Calculated properties

optPBE-vdW run on Ti₈Ta(110) slab (No. 139), d_slab = 6.1 Å finished: average DOS within approximately ±0.2 eV of the Fermi level = 2.096 states/eV per atom
DFT (PBEsol) run on Ti₃Fe₂Pd, (110) slab, slab thickness of about 8 Å, indexed in the ordered cell, Fe atoms nearest the surface replaced with Ru finished: average DOS within approximately ±0.2 eV of the Fermi level = 0.891 states/eV per atom
DFT (PBEsol) run on Zr₂Ru₃PdSi₃(110) slab (No. 38), d_slab = 5.3 Å finished: average DOS within approximately ±0.2 eV of the Fermi level = 0.638 states/eV per atom
DFT (PBEsol) run on Pt₂AgB(112̄0) slab (No. 160), d_slab = 7.6 Å finished: average DOS within approximately ±0.2 eV of the Fermi level = 0.408 states/eV per atom
HISS run on Cu₅In(101̄0) slab (No. 189), d_slab = 15.9 Å finished: average DOS within approximately ±0.2 eV of the Fermi level = 0.232 states/eV per atom
r2SCAN meta-GGA run on EuHg (Pm-3m) finished: average DOS within approximately ±0.2 eV of the Fermi level = 0.917 states/eV per atom, avg. Fermi velocity vF = 4.259 10⁵ m/s, spin polarization near EF = 37.68 %, largest local magnetic moment (spin contribution) = 6.920 μ_B
DFT (PBEsol) run on IrPt₃(100) slab (No. 129), d_slab = 5.5 Å (remark: doubtful) finished: average DOS within approximately ±0.2 eV of the Fermi level = 1.466 states/eV per atom
mBEEF run on DyAgPb (No. 186) finished: average DOS within approximately ±0.2 eV of the Fermi level = 1.758 states/eV per atom, spin polarization near EF = -87.36 %, largest local magnetic moment (spin contribution) = 4.427 μ_B